Calculated properties

ωB97X-D3(BJ) run on gaseous SH(OEt)⁺, doublet, cation of: ethoxohydridosulfur finished: S-H distance (center to ligand) = 1.354 Å, S-O distance = 1.554 Å, H-S-O angle = 96 degrees